Simulation summary

| Compound | System | Theory | Remark | Result |
|---|---|---|---|---|
| an adlayer of atomic C on Si/Ti-terminated Ti5Si3(0001) | 1.44 nm² cell | RPBE//rev-vdW-DF2 | not checked against measurements; the surface itself rearranges; its magnetic state may differ from rev-vdW-DF2's; the program warned about an electronic state | mean formation energy per adsorbate at 4.2 per nm², against CH₄(g) and H₂(g) 0.64 eV; mean formation energy per adsorbate at 8.3 per nm², against CH₄(g) and H₂(g) 1.38 eV |
| clean rutile SnO₂(110) surface | reaction Sn* + 4 CH3OH(g) → Sn vacancy holding 4 H + Sn(OCH3)4(g) at a top Sn atom (originally bonded to 5 O), 1.29 nm² cell | r2SCAN+rVV10 | this method missed its lab check on which materials etch; sensitive to the slab's thickness | overall reaction energy per atom removed -0.37 eV |